PBEsol + harmonic transition-state theory on rescaled r2SCAN geometries and vibrations gives diffusion of interstitial O in Ti2CN in I41/amd (parallel to [001], the direction of highest diffusivity, in O2 gas at 1 bar, treated as a dilute solid solution with no compound phases, at equilibrium O replaces one N and pushes it off its site) (remark: not checked against measurements; the lowest interstitial has a host atom off its site, which may take a high barrier to reach; in the undisturbed crystal it would dissolve less, bind to vacancies much more strongly and perhaps move faster; reaching this path from the most stable site may cost more) a base-10 logarithm of the permeability in atoms per meter per second at 100 °C of -16.4, a base-10 logarithm of the permeability in atoms per meter per second at 400 °C of -1.4 and a base-10 logarithm of the permeability in atoms per meter per second at 800 °C of 5.6.
CCSD(T) with measured sublimation enthalpies and rev-vdW-DF2's formation energy of the solid predicts that the reaction 2 Ni(PF3)4(g) + 3/2 [AlCl3]2(g) + 9/2 H2(g) → Ni2Al3(s) + 8 PF3(g) + 9 HCl(g) has a reaction enthalpy ΔH at T = 298 K of 11.99 eV.
r2SCAN meta-GGA predicts that an O atom (of a hydroxyl; neighbours Zn at 1.94 Å (which has 4 O), Zn at 2.08 Å (4 O); H at 0.971 Å; 0.97 Å from the defect) at an O vacancy holding two H (charge +2; as one H on metal and a hydroxyl; the missing O was bonded to 4 In; nearest metals In at 2.2 Å, In at 2.2 Å, In at 2.5 Å, Zn at 3.0 Å and In at 3.1 Å) in In-Ga-Zn oxide (amorphous, 2:1:3 metal atomic ratio) (remark: not checked against measurements; a learned potential made the glass; includes a lasting rearrangement of the glass; without the cell's charged background, about 0.2 eV higher per unit of positive charge; with the core hole its sign may differ) has an initial-state oxygen 1s core-electron binding energy minus its mean value in the film without defects of 0.55 eV and an initial-state O 1s core-level binding energy shift relative to the same atom in the defect-free structure of 1.08 eV.
DD-r2SCAN predicts that a pair made of S at the O position and Fe at the Ga position in beta-Ga2O3 in C2/m (ground-state configuration in each charge state) (remark: the supercell may bias an open shell's anisotropy; not checked against measurements) has a min eig(Pij), elastic dipole tensor, q = -1, EF − E_VBM = 0 (positive for expansion) of 15.4 eV, a middle of the three eigenvalues of the elastic dipole P, charge state q = -1, Fermi level pinned at the VBM, P > 0 for expansion of 20.0 eV and a most positive principal value of the elastic dipole tensor for charge state -1, Fermi level pinned at the VBM (positive for an expansive defect) of 24.0 eV.
r2SCAN+rVV10 gives Ba- and W-codoped o-ZrO2 (Pca2₁), Ba at 3.12% and W at 3.12% of the cation sublattice (no applied stress, one SQS realization with cell contents Zr30BaWO64) (remark: not checked against measurements; uncertain, as one strain is very soft) a B_VRH of 184 GPa and a shear modulus (Voigt–Reuss–Hill average) of 98 GPa.
LAK on r2SCAN geometries predicts that an O atom (bonded to 1 In, 1 Ga and 2 Zn; 3.85 Å from the defect) at interstitial H (charge -1; as a hydroxyl; nearest metals Ga at 2.1 Å, Ga at 2.3 Å, In at 2.4 Å, Zn at 2.7 Å and Zn at 3.2 Å) in In-Ga-Zn oxide (amorphous, 2:3:1 metal atomic ratio) (remark: such values missed their lab check; a learned potential made the glass; the structure isn't a minimum in HSE06; metals trap two of the electrons, and in HSE06 such forms are almost never as stable as charge +1) has a nuclear quadrupole coupling constant C_Q of ¹⁷O of -4.52 MHz.
DD-PBE0 on HSE06 geometries gives a pair made of an interstitial Cu atom and Si at the Hf position in monoclinic HfO2 in P21/c (charge +2, spin 1/2, about C1 symmetry, nucleus: Cu with 5 O at 1.91 to 2.24 Å, 1 Si at 2.52 Å and 1 Hf at 2.74 Å, part of the defect and with the most spin) (remark: transition-metal guests' couplings missed their lab check; much of the isotropic part may be the PAW potential's error; the orbital term is left out, and may be large) a copper-63 isotropic hyperfine parameter of -308 MHz.
harmonic transition-state theory on optB88-vdW//rev-vdW-DF2 gives H transfer from adsorbed H2O to the surface, leaving adsorbed OH, on Ru(0001) already bearing 1.9 MeCp ligands per square nanometer (in-plane cell area 1.59 nm²) (remark: the same calculation in rev-vdW-DF2 missed its lab check on clean surfaces' barriers; any barrier to entering the layer is left out) a common logarithm of the reaction probability per surface collision from the gas phase at 300 °C, layer blocking not included of -2.8.
r2SCAN meta-GGA predicts that an O atom (bonded to 4 In; 3.42 Å from the defect) at interstitial H (charge -1; as H on metal; nearest metals In at 1.9 Å, In at 2.0 Å, Zn at 2.5 Å, In at 3.0 Å and In at 3.6 Å) in In-Ga-Zn oxide (amorphous, 10:1:1 metal atomic ratio) (remark: such values missed their lab check; a learned potential made the glass; usually not the lowest form at this charge; the sign means little, as η is near 1) has a nuclear quadrupole coupling constant C_Q of ¹⁷O of 2.66 MHz and a ηQ of 0.97.
r2SCAN+rVV10 predicts that the Wulff shape of hexagonal (P-3m1) La2O3 (with water at a chemical potential of -1.5 eV from a free molecule's energy at 0 K, built from the faces (0001), (01-11), (10-10), (10-11), (11-20)) (remark: not checked against measurements) has an area percentage of (0001) facets of 13 %, an area percentage of (10-10) facets of 0.0 %, an area percentage of (01-11) facets of 62 %, an area percentage of (10-11) facets of 24 % and an area percentage of (11-20) facets of 1.0 %.
HSE06 hybrid DFT predicts that a pair made of Nb at the Zr position and N at the O position in m-ZrO2 (q = +1, S = 1/2, 3-fold coordinated O site with a mean Zr–O distance of 2.09 Å, approximate C1 symmetry) (remark: this charge is never the stable one) has an integrated spin density summed over all N sites of 0.84 electrons, an integrated spin density summed over all Nb sites of -0.02 electrons, an integrated spin density summed over all O sites of 0.19 electrons and an integrated spin density summed over all Zr sites of -0.01 electrons.
HSE06+D3(BJ) gives a V_O–N pair near the amorphous SiO2/1L MoS2 heterointerface (1.8 Å deep in a-SiO2, measured from interface 1) (remark: one site in one model; includes a wider rearrangement of the stack; not checked against measurements) a binding energy relative to a free N atom, positive if bound, Fermi level at the valence-band top of 1L MoS2 of 4.41 eV.
r2SCAN+rVV10 predicts that a surface Mo atom (bonded to 10 Mo, and to 2 C of the adsorbate; 0.1 Å above the adsorbate-free surface's top heavy atom; one of 2 alike) beside intact adsorbed C2H2 on bare Mo(110) surface (surface coverage 0.89 nm⁻²) has a Mo-Mo bond length (min) of 2.70 Å, a longest Mo–Mo bond length of 3.18 Å and a bond length between surface Mo and adsorbate C of 2.30 Å.
r2SCAN meta-GGA predicts that an O atom (bonded to 2 In and 1 Zn; 3.83 Å from the defect) at an O vacancy holding one H (charge +1; as H on metal; the missing O was bonded to 1 In, 1 Ga and 1 Zn; nearest metals Ga at 1.7 Å, Zn at 1.8 Å, In at 2.3 Å, Zn at 3.4 Å and In at 3.5 Å) in amorphous In-Ga-Zn oxide (In:Ga:Zn = 5:1:3) (remark: not checked against measurements; a learned potential made the glass; without the cell's charged background, about 0.2 eV higher per unit of positive charge; with the core hole its sign may differ) has an initial-state oxygen 1s core-electron binding energy minus its mean value in the film without defects of -0.09 eV and an initial-state O 1s core-level binding energy shift relative to the same atom in the defect-free structure of -0.01 eV.
PBEsol on HSE06 geometries predicts that a pair made of an interstitial F atom and Sc at the Si position in 4H-SiC (4H polytype, charge +1, spin 1/2, on the quasi-cubic site of Si, about Cs symmetry, nucleus: Sc with 1 F at 1.88 Å, 4 C at 2.06 to 2.20 Å and 3 Si at 2.60 Å, part of the defect, 2.17 Å from the atom with the most spin) (remark: transition-metal guests' couplings missed their lab check) has an a_iso(⁴⁵Sc) of -8.28 MHz and a b(⁴⁵Sc) (where A∥ = a + 2b) of 24.9 MHz.
r2SCAN+rVV10 predicts that a surface O atom (bonded to Si, and to Sb of the adsorbate; 0.3 Å below the adsorbate-free surface's top heavy atom) beside the adsorbed product of the step O-SbCl2* + H2S → O-SbCl(SH)* + HCl (earlier: SbCl3 binds at O-H and loses Cl as HCl) on α-cristobalite SiO2(101) with 4.9 single silanols per nm² (coverage 0.61 per nm²) (remark: the product may have lower forms) has a bond distance R(O–Si) of 1.61 Å and a bond length between surface O and adsorbate Sb of 1.96 Å.